## rhombohedral Mo4W2TaNb (R-3m)
PBE results
remark: doubtful: it includes the strain energy of another functional's geometry
ΔHf: -0.10 eV atom⁻¹

## cubic Al4Mn (Im-3m)
PBEsol results
mean atomic volume: 17.3 Å3/atom